Calculated properties

We ran r2SCAN+rVV10 on C22H32CuF2N4O6 (space group P-1) and found that its distance to the convex hull is 185 meV atom⁻¹, its energy of cohesion is 4.63 eV per atom and its crystallographic density Dx is 1.64 g/cm³.